Formula  Case  Method  Center-to-ligand Cd-Cl separation [Å]  Cl–Cd–Cl angle [°]
gaseous CdCl2  name: cadmium dichloride  ωB97X-D3(BJ)  2.262  180